cyclo[CH(CH2CH3)CH2CH2CH2CH2CH2] adsorbed on Mo(111) by rev-vdW-DF2 => ΔZPVE on adsorption -0.05 eV, q_ads (Bader) -0.13 e, ΔΦ upon adsorption (1 adsorbate per 1.2 nm²) -0.56 eV, harmonic ν_max of the adsorbate 3006 cm⁻¹
O₂ adsorbed on the Al-terminated (110) surface of γ-TiAl by rev-vdW-DF2 (remark: a stray imaginary mode, so a lower structure may lie near; some starts fell apart, so it may be short-lived) => ΔZPVE on adsorption 0.03 eV, ΔΦ upon adsorption (1 adsorbate per 1.37 nm²) 0.69 eV, harmonic ν_max of the adsorbate 773 cm⁻¹
SiCl₃N(CH₃)₂ on δ-Ni₂Si(100), Ni-terminated, in the b < a < c axis setting by rev-vdW-DF2 => ΔZPVE on adsorption 0.04 eV, q_ads (Bader) 0.03 e, ΔΦ upon adsorption (1 adsorbate per 1.05 nm²) -0.91 eV, harmonic ν_max of the adsorbate 3038 cm⁻¹
WBr₅ adsorbed on the W(110) surface by rev-vdW-DF2 (remark: some starts fell apart, so it may be short-lived) => ΔZPVE on adsorption 0.01 eV, q_ads (Bader) -1.43 e, ΔΦ upon adsorption (1 adsorbate per 1.14 nm²) 0.24 eV, harmonic ν_max of the adsorbate 209 cm⁻¹
SiBr2I2 adsorbed on Si-terminated tetragonal WSi2(112) by rev-vdW-DF2 (remark: an adsorbate has partly split; a pose with a barely broken bond is lower; some starts fell apart, so it may be short-lived) => ΔZPVE on adsorption -0.02 eV, q_ads (Bader) -0.96 e, ΔΦ upon adsorption (1 adsorbate per 1.24 nm²) 0.65 eV, harmonic ν_max of the adsorbate 352 cm⁻¹
AlI adsorbate on Al₃Ti(110), Al-terminated by rev-vdW-DF2 => ΔZPVE on adsorption 0.03 eV, q_ads (Bader) -0.26 e, ΔΦ upon adsorption (1 adsorbate per 1.4 nm²) 0.18 eV, harmonic ν_max of the adsorbate 409 cm⁻¹
chd adsorbed on Rh(211), chd: 1,3-cyclohexadiene by rev-vdW-DF2 => ΔZPVE on adsorption 0.01 eV, q_ads (Bader) -0.05 e, ΔΦ upon adsorption (1 adsorbate per 1.07 nm²) -0.76 eV, harmonic ν_max of the adsorbate 3065 cm⁻¹
dmbd adsorbed on Ru(0001), dmbd: 2,3-dimethylbutadiene by rev-vdW-DF2 => ΔZPVE on adsorption -0.1 eV, q_ads (Bader) -0.52 e, ΔΦ upon adsorption (1 adsorbate per 1.02 nm²) -1.02 eV, harmonic ν_max of the adsorbate 3008 cm⁻¹
MoBr₄ adsorbate on Mo₃Si(110), Si-terminated by rev-vdW-DF2 => ΔZPVE on adsorption 0.02 eV, q_ads (Bader) -1.08 e, ΔΦ upon adsorption (1 adsorbate per 1.35 nm²) 0.26 eV, harmonic ν_max of the adsorbate 226 cm⁻¹
SiH₄ adspecies on the Si termination of C54 TiSi₂(111) by rev-vdW-DF2 (remark: a pose with a barely broken bond is lower; some starts fell apart, so it may be short-lived) => ΔZPVE on adsorption 0.02 eV, q_ads (Bader) -0.03 e, ΔΦ upon adsorption (1 adsorbate per 1.36 nm²) -0.02 eV, harmonic ν_max of the adsorbate 2175 cm⁻¹
Al(CH3CH(CH2)CH3)2(hfac) adsorbed on Al-terminated θ-CuAl2(001), hfac: hexafluoroacetylacetonate by rev-vdW-DF2 => ΔZPVE on adsorption -0.05 eV, q_ads (Bader) -1.90 e, ΔΦ upon adsorption (1 adsorbate per 1.83 nm²) 0.25 eV, harmonic ν_max of the adsorbate 3082 cm⁻¹
AlCl₂I adsorbate on Al₃Ta(110), Al-terminated by rev-vdW-DF2 => ΔZPVE on adsorption 0.01 eV, q_ads (Bader) -1.01 e, ΔΦ upon adsorption (1 adsorbate per 1.4 nm²) 0.51 eV, harmonic ν_max of the adsorbate 326 cm⁻¹
HF adsorbed on the Si-terminated (10-11) surface of hexagonal MoSi₂ by rev-vdW-DF2 => ΔZPVE on adsorption 0.03 eV, q_ads (Bader) -0.08 e, ΔΦ upon adsorption (1 adsorbate per 1.07 nm²) 0.42 eV, harmonic ν_max of the adsorbate 3563 cm⁻¹
cyclo[CH(SiCl3)CHCHCHCH] adsorbed on Si-terminated PtSi(011) (axes b < a < c) by rev-vdW-DF2 => ΔZPVE on adsorption 0.04 eV, q_ads (Bader) -1.10 e, ΔΦ upon adsorption (1 adsorbate per 1.58 nm²) -0.10 eV, harmonic ν_max of the adsorbate 3113 cm⁻¹
CpH adsorbed on Si-terminated MnP-type RhSi(011) (axes b < a < c) by rev-vdW-DF2 => ΔZPVE on adsorption 0.06 eV, q_ads (Bader) -1.14 e, ΔΦ upon adsorption (1 adsorbate per 1.58 nm²) -0.34 eV, harmonic ν_max of the adsorbate 3099 cm⁻¹
Al(C2H5)2Cp adsorbed on Al/Ir-terminated IrAl(110) by rev-vdW-DF2 => ΔZPVE on adsorption 0.03 eV, q_ads (Bader) 0.05 e, ΔΦ upon adsorption (1 adsorbate per 1.79 nm²) -0.68 eV, harmonic ν_max of the adsorbate 3070 cm⁻¹
atomic fluorine adsorbed on iridium (211) by rev-vdW-DF2 => ΔZPVE on adsorption 0.04 eV, q_ads (Bader) -0.59 e, ΔΦ upon adsorption (1 adsorbate per 1.09 nm²) 0.21 eV, harmonic ν_max of the adsorbate 384 cm⁻¹